According to PBEsol ΔSCF on r2SCAN+rVV10 geometries, a surface Ti atom (bonded to 5 O, and to F of the adsorbate; 1.6 Å below the adsorbate-free surface's top heavy atom; one of 2 alike) beside reacted XeF2 (split into Xe (with no bond to the surface) and 2 × F (on Ti)) on hydroxylated anatase TiO₂ (001) facet with 4.7 singly coordinated OH groups per nm² (0.78 nm⁻² coverage) (remark: its lab check passed, but had no case like this; the real surface's full reconstruction is left out; other products may be lower; less sure for a transition metal in a compound) has a Ti 2p3/2 chemical shift referenced to the substrate's own Ti 2p3/2 line of 0.03 eV.

According to r2SCAN ΔSCF on r2SCAN+rVV10 geometries, a Ti atom (in C7H13N2Ti; bonded to 2 N and 5 C, and to N of the surface) of the adsorbed product of the step N-Ti(C5H5)(NMe2)2* + NH3 → N-Ti(C5H5)(NH2)(NMe2)* + HNMe2 (earlier: TiCp(NMe2)3 binds at N-H and loses NMe2 as HNMe2) on NH-terminated TiN(111) (1 ML of NH on the sites of the next N layer) (1.08 nm⁻² coverage) (remark: not checked against measurements; an idealized termination; the product may have lower forms; less sure for a transition metal in a compound) has a core-level Ti 2p3/2 binding-energy shift (relative to Ti bonded to 3 N and 5 C in gaseous TiCp(NMe2)3, after adding the adsorbate-free surface's work function) of -2.50 eV, an initial-state part of the Ti 2p3/2 shift (relative to Ti bonded to 3 N and 5 C in gaseous TiCp(NMe2)3, after adding the adsorbate-free surface's work function) of 0.09 eV and a final-state (screening) part of the Ti 2p3/2 shift (relative to Ti bonded to 3 N and 5 C in gaseous TiCp(NMe2)3, after adding the adsorbate-free surface's work function) of -2.59 eV.